Calculated properties

compound; system; theory; remark; result
amorphous oxide with a metal composition of In:Ga:Zn = 1:2:1; O atom (bonded to 1 Ga and 2 Zn at 1.84 to 1.96 Å), quenched sample no. 8, free of defects; r²SCAN with semicore states; "such values missed their lab check; a learned potential made the glass"; quadrupole coupling C_Q of ¹⁷O 4.72 MHz
a single Pd adatom at a B step (with a triangular microfacet) of Au(111); -; PBEsol; the same calculation in r2SCAN+rVV10 missed its lab check on barriers; "hopping barrier on the upper terrace 0.105 eV; hopping barrier along the step's foot 0.476 eV; barrier for descending the step by a hop, from its upper edge 0.655 eV; Ehrlich-Schwoebel barrier by a hop (descent saddle less terrace saddle) 0.421 eV; barrier for descending the step by exchange, from its upper edge 0.320 eV; Ehrlich-Schwoebel barrier by exchange (descent saddle less terrace saddle) 0.085 eV"
hydroxylated α-cristobalite SiO₂(101) (single silanols, 4.9 OH/nm²); "band of the Si-O stretch of OH bonded to Si (mixed with the symmetric N-C stretch of CH3 bonded to N; the higher in wavenumber of 2 such; one mode per cell) at the reacting site before the step O-Mo(NMe2)3* → O-MoH(NMe2)2* + MeN=CH2 (earlier: Mo(NMe2)4 binds at O-H and loses NMe2 as HNMe2), lateral cell size 1.6 nm²"; r²SCAN+rVV10; -; "mean length of the stretching bonds 1.615 Å; Cartesian force constant between the bond's two atoms (along the bond) 27.1 eV/Å²; share of the named motion in the band 50 %"
O-vacancy defect in an a-In-Sn-O film composition of In:Sn = 9:1 (atomic); -; HISS; "a learned potential made the glass; not checked against measurements"; standard deviation over sites of the lowest single-hop barrier (charge +2, the vacancy moves) 0.31 eV